Formula & System & Theory & Closest Mn-Mo approach [Å] & Bader partial charge on the Mn solute [e] & Δδ$_n$ (normal expansion, relative to clean GB) [Å] \\
\hline
Mn-doped Σ5 (310)[001] symmetric tilt grain boundary in bcc Mo & dopant on Mo site, 1.27 dopant atoms/nm² & DFT-r2SCAN & 2.52 & 0.16 & -0.02 \\